Relaxed structures from a DFT study of the reaction MoOCl3* → MoOCl2* + Cl* on Mo(110) precovered with 3.6 C2H5 per nm²

They can include metastable forms and reference structures, such as a clean host or a free molecule. Learned potentials proposed many of the starting structures, and made any amorphous part.

A slab (C8H20Mo64), relaxed in rev-vdW-DF2 with the first 32 atoms held:
92
Lattice="10.9074 0 0 -3.6358 10.2836 0 0 0 25" pbc="T T F"
Mo 0 0 6
Mo 2.727 0 6
Mo 5.454 0 6
Mo 8.181 0 6
Mo -0.909 2.571 6
Mo 1.818 2.571 6
Mo 4.545 2.571 6
Mo 7.272 2.571 6
Mo -1.818 5.142 6
Mo 0.909 5.142 6
Mo 3.636 5.142 6
Mo 6.363 5.142 6
Mo -2.727 7.713 6
Mo 0 7.713 6
Mo 2.727 7.713 6
Mo 5.454 7.713 6
Mo 0.909 1.285 8.226
Mo 3.636 1.285 8.226
Mo 6.363 1.285 8.226
Mo 9.089 1.285 8.226
Mo 0 3.856 8.226
Mo 2.727 3.856 8.226
Mo 5.454 3.856 8.226
Mo 8.181 3.856 8.226
Mo -0.909 6.427 8.226
Mo 1.818 6.427 8.226
Mo 4.545 6.427 8.226
Mo 7.272 6.427 8.226
Mo -1.818 8.998 8.226
Mo 0.909 8.998 8.226
Mo 3.636 8.998 8.226
Mo 6.363 8.998 8.226
Mo 2.72 0.015 10.441
Mo 0.895 5.133 10.437
Mo 6.343 5.143 10.447
Mo 5.457 7.733 10.442
Mo 4.555 10.281 10.441
Mo 0.011 0.007 10.469
Mo 1.831 2.565 10.475
Mo 4.556 2.558 10.479
Mo 7.252 2.586 10.487
Mo 9.993 2.568 10.466
Mo 3.652 5.132 10.475
Mo 9.078 5.146 10.474
Mo -2.715 7.712 10.46
Mo -0.007 7.709 10.476
Mo 2.738 7.712 10.463
Mo 1.815 10.276 10.481
Mo 6.403 1.222 12.584
Mo 0.891 1.267 12.601
Mo 9.065 1.288 12.617
Mo -0.007 3.837 12.584
Mo 8.155 3.845 12.591
Mo 2.672 3.899 12.562
Mo 1.816 6.442 12.596
Mo 4.611 6.365 12.611
Mo 7.291 6.464 12.613
Mo -1.818 9.004 12.635
Mo 0.865 9.021 12.594
Mo 6.298 9.047 12.55
Mo 3.656 1.308 12.725
Mo -0.928 6.422 12.687
Mo 3.601 8.951 12.711
Mo 5.438 3.9 12.812
C 5.194 1.954 14.379
C -2.133 7.297 14.395
C 2.096 8.13 14.366
H -0.326 5.953 14.627
H 4.292 6.181 14.588
H 1.923 7.029 14.617
H 6.096 1.335 14.688
H 2.993 1.375 14.66
H 5.517 2.99 14.685
C 4.644 5.096 14.671
H 7.724 6.981 14.673
H -2.117 8.398 14.679
H 1.145 8.628 14.728
H 4.251 8.851 14.681
H 3.699 4.614 15.002
C 3.988 1.551 15.223
C -1.116 6.536 15.235
C 3.263 8.628 15.227
H 6.662 5.321 15.521
H 4.159 0.618 15.78
H -1.583 5.746 15.84
H 3.015 9.557 15.758
H 3.697 2.35 15.923
C 5.635 5.103 15.852
H -0.513 7.202 15.871
H 3.583 7.867 15.958
H 5.664 4.123 16.356
H 5.357 5.848 16.619
